We ran PBEsol + Landauer transport on the C54 TiSi2(001) / 7.7 N atoms per nm² / bcc Mo(110) junction (stack reads bottom to top, 4-to-11 surface-cell matching with strain ≤ 2%, crystal-to-crystal rotation of close-packed rows 13°, lattice constants a < b < c) (remark: the same calculation in r2SCAN missed its lab check on sharp joins of pure metals; an idealized interface; a lower structure may exist) and found that its specific resistance is 1.93 fΩ m², its mean electron reflection probability (incident from the lower TiSi2) is 42.7 %, its mean electron reflection probability (incident from the upper Mo) is 74.4 % and its Landauer conductance per area is 0.3041 ×10¹⁵ S/m². We ran LAK + Landauer transport on an fcc Ir bicrystal boundary of asymmetric tilt type, 19.1° about [111], plane pair (1̄ 5 4̄)/(1̄ 2 1̄) (remark: the same calculation in r2SCAN missed its lab check) and found that its specific resistance is 0.633 fΩ m², its mean electron reflection probability (incident from the (-1 5 -4) grain) is 55.5 %, its mean electron reflection probability (incident from the (-1 2 -1) grain) is 55.4 % and its Landauer conductance per area is 0.8766 ×10¹⁵ S/m². When the bcc Mo(001) / Ru-terminated CsCl-type RuAl(001) junction (listed from the bottom up, strained by up to 2.8%, close-packed rows parallel) is calculated with PBEsol + Landauer transport (remark: the same calculation in r2SCAN missed its lab check on sharp joins of pure metals; an idealized interface), the specific resistance is 3.48 fΩ m², the mean electron reflection probability is 82.3 % and the Landauer conductance per area is 0.2366 ×10¹⁵ S/m². When the Σ21 (4-21)[11-2] symmetric tilt grain boundary in rock-salt TiC is calculated with PBEsol + Landauer transport (remark: the same calculation in r2SCAN missed its lab check on pure metals' clean boundaries), the specific resistance is 12.2 fΩ m², the mean electron reflection probability is 79.7 % and the Landauer conductance per area is 0.06512 ×10¹⁵ S/m². We ran r2SCAN + Landauer transport on the (031) twin interface in C54-phase TiSi₂ (a-axis shortest, c-axis longest) (remark: this method missed its lab check on pure metals' clean boundaries) and found that its specific resistance is 1.57 fΩ m², its mean electron reflection probability is 48.9 % and its Landauer conductance per area is 0.3117 ×10¹⁵ S/m². When the asymmetric 93° grain boundary (-1 -1 0)/(4 0 1) in C49 ZrSi2 is calculated with PBEsol + Landauer transport (remark: the same calculation in r2SCAN missed its lab check on pure metals' clean boundaries), the specific resistance is 5.29 fΩ m², the mean electron reflection probability (incident from the (-1 -1 0) grain) is 62.7 %, the mean electron reflection probability (incident from the (4 0 1) grain) is 63.3 % and the Landauer conductance per area is 0.1192 ×10¹⁵ S/m². When the Σ37 (750)[001] symmetric tilt grain boundary in bcc Mo is calculated with PBEsol + Landauer transport (remark: the same calculation in r2SCAN missed its lab check), the specific resistance is 0.605 fΩ m², the mean electron reflection probability is 42.5 % and the Landauer conductance per area is 0.7029 ×10¹⁵ S/m². When the asymmetric 54.0° grain boundary (-2 -11 8)/(-4 -1 2) (Σ63) in CsCl-type RuAl is calculated with r2SCAN + Landauer transport (remark: this method missed its lab check on pure metals' clean boundaries; a lower structure may exist; a form of nearly equal energy has another resistance), the specific resistance is 1.60 fΩ m², the mean electron reflection probability (incident from the (-2 -11 8) grain) is 68.7 %, the mean electron reflection probability (incident from the (-4 -1 2) grain) is 68.3 % and the Landauer conductance per area is 0.4273 ×10¹⁵ S/m². We ran LAK + Landauer transport on the Σ19 (331)[1-10] symmetric tilt grain boundary in CsCl-type IrAl (remark: the same calculation in r2SCAN missed its lab check on pure metals' clean boundaries; may not be converged) and found that its specific resistance is 9.49 fΩ m², its mean electron reflection probability is 72.8 % and its Landauer conductance per area is 0.07671 ×10¹⁵ S/m². When the Σ19 (331)[1-10] symmetric tilt grain boundary in fcc Rh is calculated with LAK + Landauer transport (remark: the same calculation in r2SCAN missed its lab check), the specific resistance is 0.438 fΩ m², the mean electron reflection probability is 50.3 % and the Landauer conductance per area is 1.149 ×10¹⁵ S/m². When the fcc Ir(111) / 4 atomic planes of Mo2N (fcc metal with ordered N in half of its octahedral holes)(001) / fcc Ir(111) junction (listed from the bottom up, matched at 17:6:17 surface cells, strained by up to 2.1%, each crystal's close-packed rows turned from the last one's by 4° then 4°, the two leads aligned) is calculated with r2SCAN + Landauer transport (remark: this method missed its lab check on sharp joins of pure metals; an idealized interface; a layer is distorted or partly rebuilt; a lower structure may exist), the specific resistance is 2.86 fΩ m², the mean electron reflection probability is 84.4 % and the Landauer conductance per area is 0.2950 ×10¹⁵ S/m². When the Σ13 (320)[001] symmetric tilt grain boundary in bcc W is calculated with PBEsol + spin-orbit coupling + Landauer transport (remark: the same calculation in r2SCAN missed its lab check), the specific resistance is 1.31 fΩ m², the mean electron reflection probability is 50.4 % and the Landauer conductance per area is 0.3847 ×10¹⁵ S/m².